formula  symmetry  case  theory  remark  result
clean Rh(111)  -  band of the C-C stretch of CH bonded to two C and Co (the lower in wavenumber of 2 such; one mode per cell) at the reacting site after the step CoCp(CO)2 → Co(C5H5)(CO)* + CO*, computational cell 1.0 nm² in area  PBEsol  not checked against measurements; the product may have lower forms  infrared intensity (per cell, field normal to the surface) 0.6 km/mol
a-SiO2 with 4.1 surface OH sites per nm²  -  band of the antisymmetric deformation of CH3 bonded to N (mixed with the antisymmetric deformation of CH3 bonded to C; scissor of CH2 bonded to C and N; 4 modes per cell) at the reacting site before the step (O)2Hf(NEtMe)2* + H2O → (O)2Hf(NEtMe)(OH)* + HNEtMe (earlier: Hf(NEtMe)4 binds at O-H and loses NEtMe as HNEtMe, then the grafted group loses NEtMe as HNEtMe to another O-H), computational cell 1.5 nm² in area  rev-vdW-DF2  not checked against measurements; one small patch, and a learned potential made the glass  infrared intensity (per cell, field normal to the surface) 6.4 km/mol
interstitial Mo in amorphous Zn2SiO4  -  0 charge state, average over supercells  r2SCAN  not checked against measurements; a learned potential made the glass; charge or spin leaves the guest in some cells; a saddle is unconfirmed; a lower path may be missing  barrier to migrate 10 Å from its lowest site 2.91 eV
AlN(10-10) surface with each top-layer Al capped by one NH2 and each top-layer N by one H  -  band of the bend of NH bonded to Al and Hf (mixed with the bend of NH bonded to three Al; the higher in wavenumber of 2 such; one mode per cell) at the reacting site before the step N-H* + N-Hf(NH2)3* → (N)2Hf(NH2)2* + NH3 (earlier: HfCl4 binds at N-H and loses Cl as HCl, then NH3 replaces the grafted group's Cl with NH2, releasing HCl (three times)), computational cell 0.9 nm² in area  rev-vdW-DF2  -  harmonic wavenumber 894 cm-1
reaction H3PO4 + Ti(OH)3(NHTiF3) → TiF3(OP(O)(OH)2) + Ti(OH)3(NH2) in aqueous solution  -  undissociated solutes at 1 mol L⁻¹ in pure water, no explicit solvent molecules  PBE0-D3(BJ)/SMD//B3LYP-D4  checked against only a few measurements  Gibbs energy of reaction at 25 °C -71.9 kJ/mol
an adlayer of atomic P on Al/Cu-terminated η2-CuAl(001) (axes b < c < a)  -  1.23 nm² cell  RPBE//rev-vdW-DF2  not checked against measurements; the surface itself rearranges; lies above a mixture of thinner and denser layers in rev-vdW-DF2; may be far too high, as forms that rebuild the surface were set aside  mean formation energy per adsorbate (12.2 per nm², against PH3(g) and H2(g)) -0.11 eV
reaction ScCp2Cl* → Sc(cyclo[CCHCHCHCH])CpCl* + H* on Al/Sc-terminated Al3Sc(111) precovered with 2.5 (Cp) per nm²  -  slab area 2.03 × 10⁻¹⁴ cm² per cell  RPBE//rev-vdW-DF2  an adsorbed state may be short-lived; the surface itself rearranges  activation barrier from the adsorbed reactant 2.15 eV
interstitial Mg in amorphous SiOCN containing 11% H  -  charge state 0, averaged over the lowest-energy site in each cell  HSE06 on r2SCAN geometries  not checked against measurements; the glass is a bond-switching model; the glass settled further in some cells  solution energy (against a free Mg atom) -1.53 eV
Hf  P63/mmc  Ir migration by the interstitial mechanism  optB86b-vdW on r2SCAN geometries  not checked against measurements; a lower path may be missing; activation energies built on it missed their lab check  migration barrier (in all three dimensions) 0.22 eV
HCl on Ru/Si-terminated CsCl-type RuSi(110) precovered with 8.2 Cl atoms per square nanometre  -  slab area 0.97 × 10⁻¹⁴ cm² per cell  rev-vdW-DF2  this method missed its lab check on clean surfaces; the surface itself rearranges; the layer has a lower arrangement that the search missed; the search may have missed a lower arrangement of the layer; it binds differently on the clean surface  change in adsorption energy from the clean surface (positive if weaker) 0.02 eV
H/Ge(111) at a coverage of one H on every top-layer Ge atom  -  etch step (*Ge)SiH3 + HF(g) + H2O(g) → *GeH + H2O(g) + SiH3F(g) (HF breaking the last Si-Ge back bond, with H2O as the proton's relay), simulation box with 1.25 nm² in-plane area  transition-state theory on HSE06-D3(BJ)//r2SCAN+rVV10  r2SCAN+rVV10 missed its lab check on barriers  log10 of the rate constant of crossing the barrier in s⁻¹ (from the adsorbed state, 25 °C) -7.9; log10 of the rate constant of crossing the barrier in s⁻¹ (from the adsorbed state, 250 °C) -0.4; log10 of the rate constant of crossing the barrier in s⁻¹ (from the adsorbed state, 600 °C) 3.6
reaction AlH3(N(CH3)3)* → AlH2(N(CH3)3)* + H* on Al/Co-terminated CoAl(110) precovered with 3.3 PF3 per nm²  -  slab area 0.91 × 10⁻¹⁴ cm² per cell  rev-vdW-DF2  -  Al-H distance in the transition state (breaking bond) 2.25 Å; magnitude of the transition state's imaginary frequency (rigid slab) 344 cm-1; net Bader charge on the adsorbate in the transition state 0.45 e; zero-point correction to the forward barrier -0.04 eV
amorphous ternary oxide containing gallium and zinc in a mole ratio of 5 to 1  -  O atom (bonded to 2 Ga and 1 Zn; 3.00 Å from the defect) at interstitial H (charge +1; as a hydroxyl; nearest metals Ga at 2.4 Å, Ga at 2.5 Å, Ga at 2.7 Å, Ga at 3.1 Å and Ga at 3.4 Å)  r2SCAN  such values missed their lab check; a learned potential made the glass; includes a lasting rearrangement of the glass  quadrupole coupling C_Q of ¹⁷O 4.59 MHz; field-gradient asymmetry η 0.70
amorphous ternary oxide containing indium and gallium in a mole ratio of 1 to 2  -  O atom (neighbours Ga at 1.78 Å (which has 4 O), In at 2.12 Å (6 O), In at 2.22 Å (6 O)), non-defective cell, melt-quench realization 8, spectrum broadened by 1 eV, photon energies calibrated using the experimental ZnO peak  r2SCAN with a full core hole  such values missed their lab check; a learned potential made the glass  onset of the O K-edge absorption (where the cross-section reaches 0.25 Mb) 531.43 eV; centroid of the O K-edge absorption (over 528 to 548 eV) 538.45 eV; peak energy of the O K-edge absorption (1st of 3 peaks) 534.0 eV; peak energy of the O K-edge absorption (2nd of 3 peaks) 536.6 eV; peak energy of the O K-edge absorption (3rd of 3 peaks) 545.1 eV
BaTiO3  P4mm  cleavage on the (001) plane, tetragonal perovskite structure, cut between atomic planes 1.97 Å apart, with O outermost on one side and Ba on the other  HSE06 on r2SCAN geometries  not checked against measurements; in r2SCAN the structure is unstable, or nearly so, even before it's strained; may depend on the slab's thickness  relaxed work of separation (both faces together, in the 1×1 cell) 2.59 J/m²
the reaction SiH2N(C(CH3)(NCH3))(CH3)* → SiHN(C(CH3)(NCH3))(CH3)* + H* on Co/Si-terminated CoSi2(110)  -  -  r2SCAN+rVV10//rev-vdW-DF2  not checked against measurements  reaction energy (each species adsorbed separately) 0.06 eV
amorphous In-Ga oxide (In:Ga = 3:1)  -  In atom (with a share of the trapped electrons; neighbours O at 2.13, 2.14 and 2.24 Å; nearest metal In at 2.78 Å; 1.3 Å from the defect) at an O vacancy with one H 2.3 Å away (charge -1; as H on metal; the missing O was bonded to 3 In; the metals nearest to the vacant site are In at 1.3 Å, In at 2.0 Å, In at 2.5 Å, In at 3.7 Å and In at 3.8 Å)  HSE06 ΔSCF on r2SCAN geometries  not checked against measurements; a learned potential made the glass; the structure isn't a minimum in HSE06; it may ionize in a larger cell; metals trap two of the electrons, and in HSE06 such forms are almost never as stable as charge +1; without the cell's charged background, about 0.2 eV higher per unit of positive charge  core-level In 3d binding-energy shift (relative to its element's mean in the defect-free film) -0.30 eV
hydroxylated m-HfO2(-111) (2.3 terminal OH nm⁻², 2.3 bridging OH nm⁻²)  -  reaction O-H* + W(NtBu)2(NMe2)2 → O-W(NtBu)2(NMe2)* + HNMe2 (first ligand exchange), slab model with a 1.31 nm² lateral cell  r2SCAN+rVV10  not checked against measurements  adsorption energy before reaction (negative if bound) -2.05 eV; reaction energy (from the separated reactants to the separated products) -0.87 eV; reaction energy (from the separated reactants to the separated products, at the best site found) -2.76 eV; reaction energy (from the separated reactants to the adsorbed products, before desorption) -1.90 eV; desorption energy of the gaseous product 1.03 eV
Al(C2H5)2(acac) adsorbed on Al/Ru-terminated RuAl(110)  -  acac: acetylacetonate  optB88-vdW//rev-vdW-DF2  the same calculation in rev-vdW-DF2 missed its lab check on binding energies  harmonic free energy of adsorption at 10 Pa (200 °C) -0.79 eV; harmonic free energy of adsorption at 10 Pa (300 °C) -0.44 eV; harmonic free energy of adsorption at 10 Pa (400 °C) -0.10 eV
the reaction Si3H8* → SiH3SiH2SiH2* + H* on Si-terminated PtSi(011) (axes b < a < c) precovered with 3.8 CH3 per nm²  -  1.58 nm² cell  harmonic transition-state theory on optB88-vdW//rev-vdW-DF2  the same calculation in rev-vdW-DF2 missed its lab check on clean surfaces' barriers; any barrier to entering the layer is left out  log10 of the reaction probability per collision from the gas (300 °C, if the layer doesn't block it) -3.3
gas-phase ion-pair formation e⁻ + MeSH → SMe⁺ (rearranged) + H⁻ + e⁻  -  parent molecule: methanethiol  ωB97M-V//ωB97X-D3(BJ)  not checked against measurements  thermochemical threshold energy at 0 K 10.76 eV
clean NiAl(110) surface  -  ordered monolayer of the phosphonic acid C8H19O3P (R-PO(OH)2 → RPO3* + H2, R = octyl)  r2SCAN+rVV10 on rev-vdW-DF2 geometries  not checked against measurements; a small difference, which magnifies errors; at one density or more, the molecules pull a cation off the surface, and may etch it  reaction energy per added molecule (on going from 3.46 to 4.33 per nm², negative if favourable) -0.1 eV
(001)-oriented anatase TiO2 after surface hydroxylation (4.7 × 10¹⁴ terminal OH groups/cm²)  -  O atom (in C4H8O; bonded to C, and to Ti of the surface; accepting an H bond from O) of reacted butanal (turned into C4H9O2 (with OH from the slab, on Ti)), 0.78 nm⁻² coverage  HSE06 ΔSCF on r2SCAN+rVV10 geometries  not checked against measurements; the real surface's full reconstruction is left out; other products may be lower  core-level O 1s binding-energy shift (relative to O bonded to C in gaseous butanal) -1.35 eV
MoF6 adsorbed on hydroxylated β-Ga2O3(010) with 5.8 terminal OH and 5.8 bridging OH per nm²  -  coverage 0.73 per nm², reacted: split into MoOF5 (with O from the surface, on Ga) and F (on Ga), 1 Mo-F bond opened  ωB97M-V//r2SCAN+rVV10  not checked against measurements; other products may be lower  reactive adsorption energy from the gas (negative if exothermic) -1.63 eV